Computed values

crystal; symmetry; system; functional; remark; result
CCCCC* formation from the C5* ring on Ir(111); -; ring-C5: a ring of bare carbon atoms; harmonic transition-state theory on r2SCAN+rVV10//rev-vdW-DF2; the same calculation in rev-vdW-DF2 missed its lab check on barriers; "log10(kf/s⁻¹) at 200 °C 11.3; log10(kf/s⁻¹) at 300 °C 11.7; log10(kf/s⁻¹) at 400 °C 11.9; log10 kb(300 °C) in s⁻¹, backward reaction -1.9"
tricarbonyl(1,3-cyclohexadiene)ruthenium adsorbed on bare β-Mo2N(001); -; coverage 0.69 per nm², intact; r2SCAN+rVV10; "the surface is metastable, as it has a lower form; at best metastable, as a reacted form is lower in r2SCAN+rVV10"; "q_ads (Bader, net) -2.19 e; work function change upon adsorption -0.06 eV"
sublimation Ga2(C3H7S)6(s) → Ga2(C3H7S)6(g) (C3H7S has SMILES CC(C)[S-]); -; molecular crystal, space group P-1, 1 formula unit per primitive cell, hypothetical packing copied from the Al analogue, an ordered model of a disordered crystal; rev-vdW-DF2; "this method missed its lab check on differences between like compounds; this functional's sublimation energies depend on the pseudopotentials"; "static sublimation energy without vibrational contributions 160.9 kJ/mol; ΔH_subl at 298 K (est., static energy less 2RT) 155.9 kJ/mol; energy required to separate the crystal into isolated molecules frozen at their crystal geometry 179.5 kJ/mol; ΔE_intra (crystal conformation → relaxed gas-phase conformation) -18.6 kJ/mol"
ordered Sc₀.₁₂₅Al₀.₈₇₅N; Cm, No. 8; phosphorus substitutional on aluminum (P_Al), atomically ordered alloy, substitution at the 2a Wyckoff site, 4 neighbouring N atoms, average site–N distance 1.91 Å; HSE06; a charge may not be stable; minimum stable charge q_min -4 e
van der Waals heterostructure of monolayer HfSe₂ on polar monolayer In₂S₃ (α-In₂Se₃ structure); -; 1×1-on-1×1 heterostructure, misfit strain in the polar layer, its tetrahedral side in contact, its dipole directed toward HfSe₂; optB86b-vdW; not checked against measurements; "interlayer binding energy 21.01 meV Å⁻²; perpendicular distance between facing atomic planes of neighbouring layers 3.000 Å"
dissociation of adsorbed CH₃N(CH₂)CH₃ into adsorbed CH₃N(CH)CH₃ and H on the Al/Ni-terminated NiAl(110) surface; -; -; RPBE//rev-vdW-DF2; -; ETS − EIS, with the adsorbed reactant as initial state 0.85 eV
wz-Zn₀.₆₇Mg₀.₃₃O with La and compensating vacancies on 12.5% and 6.25% of the cation lattice sites, respectively; -; unstressed, disorder represented by a single Zn₂₃Mg₁₆La₆O₄₈ quasirandom cell; r²SCAN; not checked against measurements; squared thickness-mode coupling factor k_t² 9.7 %
6-atom gold cluster on the (100) surface of copper; -; before reaction with the surface; RPBE; "the same calculation in r2SCAN+rVV10 missed its lab check; a larger cell may hold a lower, longer shape"; energy of the heaped or upright form less the flat-lying form 0.62 eV
amorphous SiO2 with 4.1 OH per nm²; -; "reaction [CHO2]* + MoCl5 → Cl* + [CHO2]MoCl4 at a full inhibitor layer of HCOOH (bound by HCOOH + OH* → CHO2* + H2O; 4.1 per nm²), less one molecule per cell,, 1.45 nm² cell"; HSE06-D3(BJ)//r2SCAN+rVV10; "not checked against measurements; one patch of a glass that a learned potential made; the separated products may be too high; the slab has a lower form"; ΔE_rxn (separated reactants → separated products) 0.31 eV
zinc blende Al0.75Sc0.25N with Ga on 8.33% of the cation sites; -; stress-free, one quasi-random Al32Sc12Ga4N48 cell; PBEsol; not checked against measurements; energy relative to the wurtzite-type (B4) structure 87.1 meV per formula unit
Al vacancy on Al/Y-terminated C15 Al2Y(110); -; ideal bulk truncation, energetically most favorable termination; RPBE; "the same calculation in r2SCAN missed its lab check on pure metals' adatoms; its lowest form is Y vacancy plus Y on Al's site; uses lower magnetic states in which it wasn't relaxed; this ideal face wouldn't be stable in equilibrium"; "barrier height for migration along the [-110] direction 0.93 eV; diffusion activation energy Q = E_f + Em along [-110], stoichiometric crystal at 300 °C 1.40 eV; E_saddle (along [-110], relative to the unreconstructed defect) 0.64 eV"
clean monoclinic HfO₂(001); -; ordered monolayer of the amine C8H19N (R-NH2 → RNH2*, R = octyl), packing density 2.53 molecules/nm², 2 per supercell; optB88-vdW on rev-vdW-DF2 geometries; "not checked against measurements; includes a rearrangement of the surface"; per-molecule reaction energy ΔEr (from the uncoated surface and gaseous reactant, ΔEr < 0 favorable) -2.63 eV
amorphous Ta₂O₅ surface bearing 4.7 OH groups per nm²; -; reaction O-H* + HfCp2Me2 → O-Hf(C5H5)2Me* + CH4 (HfCp2Me2 = bis(cyclopentadienyl)dimethylhafnium), cell footprint 1.27 nm²; r2SCAN+rVV10; "this method missed its lab check on barriers; one patch of a glass that a learned potential made; the saddle covers only part of the step; the slab has a lower form"; "activation barrier from the adsorbed state 0.43 eV; ETS − E(separated reactants) -0.95 eV"
adsorbate-free Cu₂O(111); -; ordered monolayer of the sulfonic acid C10H5F17O3S (R-SO3H → RSO3* + H*, R = 1H,1H,2H,2H-perfluorodecyl, H* on a surface anion); r2SCAN+rVV10 on rev-vdW-DF2 geometries; "not checked against measurements; a non-stoichiometric surface may be more stable; a small difference, which magnifies errors; at one density or more, includes a rearrangement of the surface"; "energy change per molecule added on taking the packing density from 1.61 to 2.15 per nm² (negative if energy is released) -3.4 eV; energy change per molecule added on taking the packing density from 2.15 to 3.23 per nm² (negative if energy is released) -3.6 eV"
the gas-phase reaction Sb(OMe)3 + NH3 → Sb(NH2)(OMe)2 + MeOH; -; -; transition-state theory on CCSD(T)//PBE0-D3(BJ); "not checked against measurements; the barrier from the reactants' complex may be much higher"; "log10 of the rate per molecule in s⁻¹ at a co-reactant partial pressure of 100 Pa and 200 °C -4.5; log10 of the rate per molecule in s⁻¹ at a co-reactant partial pressure of 100 Pa and 300 °C -3.3; log10 of the rate per molecule in s⁻¹ at a co-reactant partial pressure of 100 Pa and 400 °C -2.5"
N₂* → 2 N* on Ru(10-15); -; -; RPBE//rev-vdW-DF2; -; "ETS − EIS, with the adsorbed reactant as initial state 0.56 eV; saddle-point energy with respect to the gaseous reactant 0.43 eV"
substitutional F on the O site in amorphous In-Ga-O (In:Ga = 3:1); -; site: O, original coordination: 2 Ga (1.89, 1.98 Å) + 2 In (2.15, 2.45 Å), Fermi level: CBM, reference states: ½F₂ and ½O₂; HISS; "a learned potential made the glass; not checked against measurements; one site in one model"; "formation energy of the defect in the +1 charge state -0.69 eV; formation energy of the defect in the -1 charge state 2.10 eV"
La₃Pt₄; R-3, No. 148; r2SCAN lattice parameters and atomic positions; r2SCAN + spin-orbit coupling + Boltzmann transport with a constant relaxation time; "the same calculation in r2SCAN missed its lab check on Hall coefficients for a constant mean free path; the mean Hall coefficient's sign depends on the scattering that is assumed"; "ordinary Hall coefficient for B ∥ a and ωcτ ≪ 1 at 295 K (RH < 0 for electrons) -2.11 ×10⁻¹⁰ m³/C; ordinary weak-field Hall coefficient at 295 K with the field along the c axis (negative for electron-like carriers) 8.07 ×10⁻¹⁰ m³/C; ordinary ⟨RH⟩ (295 K, B → 0, orientation average) 1.28 ×10⁻¹⁰ m³/C"
amorphous mixed oxide of indium, gallium and zinc in the atomic proportions 1:1:2; -; O atom (bonded to 3 In and 1 Zn at 1.96 to 2.52 Å), defect-free, melt-quenched sample 5; r²SCAN; "such values missed their lab check; a learned potential made the glass"; "C_Q(¹⁷O) -1.96 MHz; quadrupolar asymmetry parameter ηQ 0.72"
In₂O₃ (amorphous); -; "O atom (bonded to 3 In; 3.67 Å from the defect) at interstitial H (charge -1; as a hydroxyl; nearest metals In at 2.5 Å, In at 2.5 Å, In at 2.6 Å, In at 2.8 Å and In at 2.8 Å)"; r²SCAN; "such values missed their lab check; a learned potential made the glass; it may ionize in a larger cell; metals trap two of the electrons, and in HSE06 such forms are almost never as stable as charge +1; includes a lasting rearrangement of the glass"; "C_Q(¹⁷O) 4.83 MHz; quadrupolar asymmetry parameter ηQ 0.45"
clean α-Al₂O₃(0001); -; "surface O atom (bonded to H and 3 Al; donating an H bond to O; 0.1 Å below the adsorbate-free surface's top heavy atom) beside reacted EtCOOH (split into C3H5O2 (on Al) and H (on O)), coverage = 0.73/nm2"; r2SCAN on r2SCAN+rVV10 geometries; other products may be lower; "atoms-in-molecules (AIM) charge on O in the ground state -1.59 e; O Bader charge (core-hole state, incl. hole charge) -0.94 e"
a shorted capacitor of tetragonal (P4mm) BaTiO3 (001) between SrO-ended SrRuO3(001) electrodes; -; 17 cation planes thick, ending in TiO2, cubic perovskite SrRuO3 strained to fit the film, abrupt single-domain model; PBEsol on r2SCAN+rVV10 geometries; "the same calculation in r2SCAN+rVV10 missed its lab check; a band edge may be pinned at the Fermi level; includes any change in the interface's bonding"; ΔΦB for electrons (P away from electrode − P toward electrode) 0.64 eV
interstitial O in amorphous InGaZnO4 (cooled at 270 K/ps); -; at a site where it rests at charge 0 as a peroxide ion, with O bonded to In at 2.17 Å, In at 2.23 Å, In at 2.24 Å, and O bonded to Ga at 1.90 Å, In at 2.25 Å, Fermi level at the conduction band minimum, against ½O2; r²SCAN; "a learned potential made the glass; not checked against measurements, and a related check on crystals missed; a single hole may be bound too weakly; one site in one model; a lower form of another sort isn't counted"; formation energy of the defect in the -1 charge state 0.28 eV
NH3 adsorbed on β-Si3N4(0001) with 6.0 Si-H and 6.0 NH per nm²; -; coverage 0.67 per nm², intact; r2SCAN+rVV10; -; "closest-contact distance between adsorbate N and surface H atoms not bonded to each other 2.51 Å; largest change in d(N–H) from the free to the adsorbed molecule 0.002 Å"
reaction TiBr4(g) + 1/2 Si2Cl6(g) + 7/2 H2(g) → TiSi(s) + 4 HBr(g) + 3 HCl(g); -; -; optB88-vdW//rev-vdW-DF2; this method missed its lab check, putting depositions too far uphill; "reaction energy (electronic) 6.03 eV; reaction free energy at 200 °C with each gas at 1 bar 4.56 eV; reaction free energy at 300 °C with each gas at 1 bar 4.27 eV; reaction free energy at 400 °C with each gas at 1 bar 3.99 eV"
pristine RuAl (110) facet; -; "N atom (in C2H5N; bonded to 2 C, and to Al and Ru of the surface) of reacted Ta(NMe2)5 (split into C8H24N4Ta (on Al and Ru), C2H5N (on Al and Ru) and H (on Ru)), coverage = 1.00/nm2"; r2SCAN on r2SCAN+rVV10 geometries; other products may be lower; "atoms-in-molecules (AIM) charge on N in the ground state -1.38 e; N Bader charge (core-hole state, incl. hole charge) -1.28 e; Bader electrons gained by the adsorbate upon core-hole creation (overestimates the charge transfer) 0.73"
vapor-phase elimination of atomic F from WFCl₄ to give WCl₄; -; -; ωB97M-V//ωB97X-D3(BJ); not checked against measurements; bond dissociation energy at 0 K 4.23 eV
indium arsenide; F-43m, No. 216; shear displacement of 1/2[1-10] across the (111) slip plane, shuffle-set slip, εzz = −3% (z along the slip-plane normal), with the work term for the corresponding constant stress; HSE06 on r2SCAN geometries; "not checked against measurements; the cell has little or no gap"; unstable stacking energy, atoms relaxed only perpendicular to the fault plane 893 mJ/m²
AlF₃/α-AlF₃(01-12) with one AlF₃ unit added; -; reaction AlH2* + F* + SiH4(g) → AlH3* + SiH3F(g) at the added Al atom (originally bonded to 5 F), simulation cell with a 1.92 nm² cross-section parallel to the surface; ωB97M-V//r2SCAN+rVV10; "not checked against measurements; a state may be metastable"; reaction energy ΔE for taking up the ligand 1.20 eV
gaseous WCl5(NHMe2); -; -; PBE0-D3(BJ); -; "permanent dipole moment 5.26 D; E_HOMO -6.52 eV; calculated ΔE_HOMO-LUMO 2.37 eV; zero-point vibrational correction 271.8 kJ/mol; S° at T = 298 K 509 J/(mol K); harmonic IR peak position of the most intense band 351 cm⁻¹"
gas-phase dissociative electron attachment e⁻ + GaMe2F → GaMeF + CH3⁻; -; -; ωB97M-V//ωB97X-D3(BJ); not checked against measurements; reaction threshold energy from thermochemistry at 0 K 3.15 eV
Co/Si-terminated CoSi(100) surface dosed with Co(acac)3 and then SiH₄ during thermal ALD of CoSi; -; doses: 10 Pa for 2 s then 100 Pa for 10 s, with 5 s purges, acac: acetylacetonate; a mean-field microkinetic model on r2SCAN+rVV10//rev-vdW-DF2 (worse than guessing on published processes); "this model missed its lab check; the model has no sink for the precursor's carbon, so any that stays limits growth; the slab's lower magnetic state isn't used; no growth of CoSi, with solid SiO2 favoured; that may be false, as this functional puts deposition too far uphill"; "net Co GPC at 100 °C 0.00 atoms/nm²; net Si GPC at 100 °C 0.00 atoms/nm²; net Co GPC at 200 °C 0.00 atoms/nm²; net Si GPC at 200 °C 0.00 atoms/nm²; net Co GPC at 300 °C 0.00 atoms/nm²; net Si GPC at 300 °C 0.00 atoms/nm²"